## anatase TiO$_{2}$ supercell of 8 formula units with 2 Ti replaced by La and 1 O vacancy, lowest arrangement found, stress-free
LDA results
remark: the same calculation in r2SCAN+rVV10 missed its lab check; the rutile cell is probably only metastable; the rutile cell is partly reconstructed; the anatase cell is probably only metastable; the anatase cell is partly reconstructed; these methods wrongly put other TiO2 phases below rutile
E − E$_{rutile}$: -111.8 meV per formula unit

## anatase TiO$_{2}$ supercell of 8 formula units with 2 Ti replaced by Lu and 1 O vacancy, lowest arrangement found, stress-free
HSE06 on r2SCAN+rVV10 geometries results
remark: the same calculation in r2SCAN+rVV10 missed its lab check; the anatase cell is probably only metastable; the anatase cell is partly reconstructed; these methods wrongly put other TiO2 phases below rutile
E − E$_{rutile}$: -63.0 meV per formula unit

## α-PbO$_{2}$-type TiO$_{2}$ supercell (12 formula units) containing 2 In on the Ti sublattice and 1 oxygen vacancy, lowest arrangement found, stress-free
LDA results
remark: the same calculation in r2SCAN+rVV10 missed its lab check; the rutile cell can't hold a distortion that may lower it; these methods wrongly put other TiO2 phases below rutile; the α-PbO2-type cell's phonons weren't tested
E − E$_{rutile}$: -35.9 meV per formula unit

## Gd-substituted TiO$_{2}$ in the brookite phase (2 Gd replacing Ti, 1 O vacancy, 8-f.u. cell), lowest arrangement found, stress-free
HSE06 on r2SCAN+rVV10 geometries results
remark: the same calculation in r2SCAN+rVV10 missed its lab check; the brookite cell is partly reconstructed; these methods wrongly put other TiO2 phases below rutile; the brookite cell's phonons weren't tested
E − E$_{rutile}$: -151.8 meV per formula unit